Calculated properties

tetragonal (P42/nmc) HfO₂ doped with 6.25 at.% Ce (cation basis), clamped to the polar phase's (111) plane at +1% biaxial strain, in its own lowest orientation, one quasi-random Hf30Ce2O64 cell; HSE06 on r2SCAN+rVV10 geometries (remark: not checked against measurements; the tetragonal cell is distorted, and is tetragonal only on average); highest filled level relative to the polar Pca21 film's (aligned at the anions) -0.05 eV; lowest empty level relative to the polar Pca21 film's (aligned at the anions) 0.02 eV
antipolar Pbca-HfO₂ with 3.12% of the host cations replaced by barium and 1.56% of the oxygen sites left vacant to compensate, clamped to the polar phase's (001) plane at +1% biaxial strain, in its own lowest orientation, one quasi-random Hf31BaO63 cell; HSE06 on r2SCAN+rVV10 geometries (remark: not checked against measurements); highest filled level relative to the polar Pca21 film's (aligned at the anions) -0.06 eV; lowest empty level relative to the polar Pca21 film's (aligned at the anions) 0.23 eV
monoclinic (P21/c) Hf0.5Zr0.5O2, clamped to the polar phase's (111) plane at -1% biaxial strain, in its own lowest orientation, one quasi-random Hf16Zr16O64 cell; HSE06 on r2SCAN+rVV10 geometries (remark: not checked against measurements; the monoclinic phase is strongly distorted); highest filled level relative to the polar Pca21 film's (aligned at the anions) -0.18 eV; lowest empty level relative to the polar Pca21 film's (aligned at the anions) 0.05 eV
polar Pca2₁ phase of ZrO₂ with 6.25 cat.% Ce, clamped to the polar phase's (111) plane at +3% biaxial strain, in its own lowest orientation, one quasi-random Zr30Ce2O64 cell; HSE06 on r2SCAN+rVV10 geometries (remark: not checked against measurements); highest filled level relative to the polar Pca21 film's (aligned at the anions) 0.00 eV; lowest empty level relative to the polar Pca21 film's (aligned at the anions) 0.00 eV
Y-doped tetragonal (P42/nmc) ZrO₂ with Y on 6.25% of cation sites and compensating vacancies on 1.56% of O sites, clamped to the polar phase's (111) plane at -3% biaxial strain, in its own lowest orientation, one quasi-random Zr30Y2O63 cell; HSE06 on r2SCAN+rVV10 geometries (remark: not checked against measurements; the tetragonal cell is distorted, and is tetragonal only on average); highest filled level relative to the polar Pca21 film's (aligned at the anions) -0.14 eV; lowest empty level relative to the polar Pca21 film's (aligned at the anions) 0.74 eV
HfO₂ in the antipolar orthorhombic phase, space group Pbca (No. 61), clamped to the polar phase's (001) plane at +1% biaxial strain, in its own lowest orientation; HSE06 on r2SCAN+rVV10 geometries (remark: not checked against measurements); highest filled level relative to the polar Pca21 film's (aligned at the anions) -0.13 eV; lowest empty level relative to the polar Pca21 film's (aligned at the anions) -0.24 eV